Task: estimate the r²SCAN result for an O atom (bonded to 1 In, 1 Ga and 2 Zn; 3.23 Å from the defect) at interstitial H (charge -1; as H on metal; nearest metals Ga at 1.6 Å, Zn at 1.8 Å, Zn at 2.9 Å, Ga at 3.1 Å and Zn at 3.5 Å) in InGaZnO4 in the amorphous phase (remark: such values missed their lab check; a learned potential made the glass; usually not the lowest form at this charge; includes a lasting rearrangement of the glass).
Answer: oxygen-17 quadrupolar coupling C_Q -2.98 MHz and asymmetry parameter η of the electric field gradient tensor 0.41